## Ca2In2As2Te (space group P63/mmc)
r2SCAN+rVV10 results
G: 32 GPa
Young's modulus (Y): 80 GPa

## K2BeSnSe4 (space group I-42m)
r2SCAN+rVV10 results
theoretical density: 4.23 g/cm³
energy relative to competing phases: 26 meV/atom
E_coh: 3.50 eV/atom

## W₂₆C₂₇H (space group Amm2), no spin
r²SCAN results
formation energy from the elements: -0.08 eV/atom

## La₂SiO₅ (space group C2/c)
r²SCAN results
cell volume per atom: 15.4 Å³ per atom

## SO₃ (space group P2₁2₁2₁)
SCAN results
formation energy from the elements: -1.15 eV/atom
lab value: SO3 (monoclinic α): formation enthalpy -455 kJ/mol (298 K)

## Mg₈Rh₄BeB₂₃ (space group Pm)
r²SCAN results
G: 126 GPa
Young's modulus (Y): 308 GPa

## Na₃Ga₃As₄O₁₂ (space group F4̄3c)
r²SCAN results
calculated energy band gap: 4.43 eV

## La₄NiCd (space group F4̄3m), (111) surface, another cut, no spin
r²SCAN results
γ_surf: 0.93 J m-2

## RhTaO₄ (space group P4̄2₁m)
r²SCAN results
total magnetic moment per atom: 0.00 Bohr magnetons per atom

## W₃AlB₃ (space group Cmcm)
r²SCAN results
G: 188 GPa
Young's modulus (Y): 466 GPa

## Y₄GaO₆(AsO₄) (space group Cc)
r²SCAN results
total magnetic moment per atom: 0.00 Bohr magnetons per atom

## WTeS (space group Cmc2₁)
HSE results
calculated minimum direct band gap: 1.67 eV

## chalcopyrite CuAlTe₂
an optimally tuned hybrid with spin-orbit coupling results
calculated energy band gap: 2.20 eV
lab value: band gap 2.06 eV (chalcopyrite, 300 K)

## YNbN₂ (space group Pnma)
r²SCAN results
total magnetic moment per atom: 0.00 Bohr magnetons per atom

## ZrCo2GaAl4 (space group I4/mmm)
r²SCAN results
formation energy from the elements: -0.53 eV/atom

## GeSi₂ (space group Imma)
the study of doping limits (r2SCAN, against HSE06's band edges) results
p-type pinning level E_pin − E_VBM: -1.50 eV
E_CBM − E_pin for n-type doping: -0.90 eV

## MgNiO₂ (space group R3̄m)
r2SCAN+U results
cell volume per atom: 9.2 Å³ per atom

## Sc₂CuAs (space group Pmmn), (001) surface
r²SCAN results
γ_surf: 0.76 J m-2

## PmSmMgSiO₆ (space group P2₁)
r²SCAN results
remark: 4f moments left out
total magnetic moment per atom: 0.00 Bohr magnetons per atom

## NiPt4Cu (space group P3m1)
r²SCAN results
theoretical density: 17.66 g/cm³
energy relative to competing phases: 34 meV/atom
E_coh: 5.32 eV/atom
D(EF): 0.75 per eV per atom

## Ca₂CO₄ (space group Pnma), (111) surface
r²SCAN results
γ_surf: 0.66 J m-2

## Ac₂GaN₃ (space group P2₁/c)
r2SCAN+rVV10 results
total magnetic moment per atom: 0.00 Bohr magnetons per atom

## Ba₂PtO₃ (space group Immm)
r2SCAN+rVV10 results
bulk modulus B: 106 GPa

## Sr2Ru2O7 (space group Cmc21)
r2SCAN, with faces that a learned potential relaxed and DFT didn't results
formation energy of a 5 nm nanoparticle from MLIP-relaxed slabs (no DFT relaxation): -1.857 eV/atom

## Ni₂Ga₂Si (space group P3m1), (112̄0) surface, no spin
r²SCAN results
electron work function: 4.80 eV

## MgZrN2 (space group R-3m)
r²SCAN results
formation energy from the elements: -1.61 eV/atom

## Co₂MnN₃ (space group Imm2)
r²SCAN results
bulk modulus B: 164 GPa

## ZnInAsTe (space group Cc), (11-1) surface
r2SCAN+rVV10 results
γ_surf: 0.66 J m-2

## SrAl₂O₄ (space group C2)
r2SCAN+U ΔSCF, scaled to measurement results
estimated E_abs (Ce³⁺, lowest 4f→5d): 3.82 eV

## Cs₆InGaNb₈W₈O₄₈ (space group P1)
r2SCAN+U results
theoretical density: 5.80 g/cm³

## ZrGe₂ (space group P6₂22), (101̄0) surface
r²SCAN results
electron work function: 3.72 eV

## Os₂FeSb (space group Fm3̄m), (210) surface
r²SCAN results
electron work function: 4.70 eV